DFT results

1. CH$_2$CH$_2$I(ads) on Ir(111): optB88-vdW//rev-vdW-DF2 (remark: the same calculation in rev-vdW-DF2 missed its lab check) formation energy (gas-phase references: CH$_4$, HI, H$_2$) 0.40 eV
2. asymmetric 64° grain boundary in hexagonal close-packed ruthenium with boundary planes (8 $\bar{9}$ 1 12)/(3 2 $\bar{5}$ $\bar{1}$8): PBEsol + Landauer transport (remark: the same calculation in r2SCAN missed its lab check; a form of nearly equal energy has another resistance) AR 0.692 fΩ m², average electron reflection coefficient, incident from the (8 $\bar{9}$ 1 12) grain 53.4 %, average electron reflection coefficient, incident from the (3 2 $\bar{5}$ $\bar{1}$8) grain 55.2 %, areal Landauer conductance 0.7850 ×10¹⁵ S/m²
3. cubic Y$_2$O$_3$ (Ia$\bar{3}$), carbon substituting for oxygen (CO): DD-RSH-CAM nearest-neighbor C-O distance (charge state +4) 1.29 Å, off-center displacement of C (charge state +4) 2.22 Å, nearest-neighbor C-O distance (charge state +2) 1.33 Å, off-center displacement of C (charge state +2) 1.23 Å, nearest-neighbor C-Y distance (charge state 0) 2.33 Å, off-center displacement of C (charge state 0) 0.18 Å
4. gaseous SbFCl⁺, singlet, cation of: chlorofluoroantimony: ωB97X-D3(BJ) internuclear separation R(Sb–F) 1.851 Å, internuclear separation R(Sb–Cl) 2.221 Å, ∠Cl–Sb–F 97 °
5. Σ21 (541)[-111] symmetric tilt grain boundary in bcc Fe: r2SCAN (remark: not checked against measurements; r2SCAN probably overstates its magnetism) work of separation, W$_{sep}$ 3.99 J/m2
6. bulk YF3 (Pnma), etch reaction YF3(s) + Hacac(g) → YF2(acac)(g) + HF(g): r²SCAN+rVV10 overall reaction energy per atom removed 3.99 eV
7. the reaction MoCl4* → MoCl3* + Cl* on Mo(110) precovered with 3.6 C2H5 per nm², 1.12 nm² cell: harmonic transition-state theory on optB88-vdW//rev-vdW-DF2 (remark: the same calculation in rev-vdW-DF2 missed its lab check on clean surfaces' barriers; may be too fast, as any rise to the separated fragments isn't counted; further bonds break past the saddle) log₁₀ of the reaction probability per gas-surface collision at 300 °C, without blocking by the layer 0.0
8. XeF$_2$ on Ge(100)-(2×1) with each dimer atom capped by a single Cl, molecular adsorption, coverage 0.78 nm⁻²: rev-vdW-DF2//r²SCAN+rVV10 (remark: not checked against measurements; at best metastable, as a reacted form is lower in r2SCAN+rVV10) electronic adsorption energy ΔE$_{ads}$, exothermic negative -0.38 eV
9. gaseous WH3, name: tungsten trihydride: CCSD(T)//ωB97X-D3(BJ) (remark: not checked against measurements; a ground state's spin is unsure) adiabatic IP (cation undergoes rearrangement) 8.50 eV
10. gas-phase ligand exchange between IrCl3 and Si2H6 to form IrHCl2 and SiH3SiH2Cl: ωB97X-D3(BJ) ΔS‡(298 K, 1 bar) from separated reactants on the triplet surface -176.6 J/(mol K), change in zero-point energy on going from the free reactants to the triplet transition state 6.9 kJ/mol
11. hexagonal SrPd$_5$ intermetallic (P6/mmm), r2SCAN-optimized geometry: r²SCAN+SOC Sharvin conductance per unit area through the (0001) plane 0.827 ×10¹⁵ S/m², Sharvin conductance per unit area through the (10$\bar{1}$0) plane 0.568 ×10¹⁵ S/m², Sharvin conductance per unit area through the (11$\bar{2}$0) plane 0.576 ×10¹⁵ S/m², Sharvin conductance per unit area through the (10$\bar{1}$1) plane 0.793 ×10¹⁵ S/m²
12. gaseous BH3(OMe2), name: (dimethyl ether)trihydridoboron: CCSD(T)//ωB97X-D3(BJ) (remark: not checked against measurements; the ion is at best metastable; a dipole-bound anion wouldn't show in this basis) EA_ad (anion is a loosely bound fragment complex) -0.55 eV